First-principles data

When Ba2LuBiO6 [R-3] is calculated with PBEsol, the static k value is 26.4.

When ordered Mg₀.₅Cd₀.₅PtO₃ [R3, rhombohedral] is calculated with r2SCAN (remark: doubtful), the static k value is 13.8.

We ran r2SCAN on ZrLa₂MgO₆ [C2/m, monoclinic] and found that its static k value is 35.2.

We ran r2SCAN on Na3GaP2O8 [C2/m] and found that its static k value is 11.2.

We ran PBEsol on WSnBaO₆ [P312, trigonal] and found that its static k value is 16.8.

When CdK₂GeO₄ [I-4, tetragonal] is calculated with PBEsol, the static k value is 13.0.

When ordered AlP₀.₂₅As₀.₂₅Sb₀.₅ [I-42m, tetragonal] is calculated with PBEsol (remark: doubtful), the static k value is 12.6.

We ran PBEsol on ordered Cd₀.₅Zn₀.₅S₀.₂₅Se₀.₇₅ [R3m, rhombohedral] (remark: doubtful) and found that its static k value is 11.1.